First-principles data

At the r²SCAN level, orthorhombic IrRe5Ti6 [Immm, No. 71] shows an average energy of a set of vacancies of 2.33 eV.